compound; system; functional; remark; result
imidazole adsorbed on bare Mo(110); coverage 0.89 per nm², intact; vdW-DF2; -; minimum C-Mo distance between adsorbate C and surface Mo 2.25 angstrom
MeCHO adsorbed on bare β-Mo2N(001); coverage 0.69 per nm², intact; r2SCAN+rVV10; the surface is metastable, as it has a lower form; "minimum C-Mo distance between adsorbate C and surface Mo 2.22 angstrom; minimum O-Mo distance between adsorbate O and surface Mo 2.17 angstrom; minimum H-Mo distance between adsorbate H and surface Mo 2.06 angstrom; largest Δd(C-O) on adsorption 0.185 angstrom; largest Δd(C-H) on adsorption 0.050 angstrom; maximum change in C–C bond length upon adsorption 0.019 angstrom"